Calculated properties

formula & system & method & remark & result \\
\hline
thermal ALD of RuSi on Ru/Si-terminated CsCl-type RuSi(110) from Ru3(CO)12, then SiH3CH3 & doses: 10 Pa for 2 s then 100 Pa for 10 s, with 5 s purges & a mean-field microkinetic model on optB88-vdW//rev-vdW-DF2 (worse than guessing on published processes) & this model missed its lab check; growth from the precursor alone may be false; the model has no sink for the precursor's carbon, so any that stays limits growth; saturation is unsure, as dense layers rebuild the surface; no growth of RuSi, with solid C favoured; that may be false, as this functional puts deposition too far uphill; not yet steady & net Ru growth per cycle (200 °C) 0.00 atoms/nm²; net Si growth per cycle (200 °C) 0.015 atoms/nm² \\
gas-phase dissociative ionization e⁻ + Ti(SiH3)(OMe)3 → Ti(OMe)3⁺ + SiH3 + 2 e⁻ & - & r2SCAN-D4//ωB97X-D3(BJ) & not checked against measurements & thermochemical threshold energy at 0 K 8.50 eV \\
amorphous indium gallium zinc oxide with an atomic ratio of In:Ga:Zn = 4:1:1 & O vacancy (charge +1; the missing O was bonded to 3 In; nearest metals In at 1.8 Å, In at 2.3 Å, In at 2.7 Å, In at 3.8 Å and In at 3.9 Å) & DFT-HSE06 & not checked against measurements; a learned potential made the glass; it may ionize in a larger cell & energy relative to the mean of the two neighbouring charge states (positive if this form is never stable) 0.73 eV \\
K–Ba pair (neutral atoms, isolated) & lowest-lying state found, unrestricted orbitals & scalar-relativistic PBE0 & unlike r2SCAN's & net number of unpaired spins (0.3 Å apart) 3; net number of unpaired spins (1.4 Å apart) 1 \\